First-principles data

W3MoS8 in Imm2, orthorhombic; PBE+D3(BJ) (remark: doubtful); electron effective mass: 0.55 m_0
TiZrS4 in P3m1, trigonal; PBE+D3(BJ) (remark: doubtful: the gap is so narrow that the bands may be inverted); electron effective mass: 0.98 m_0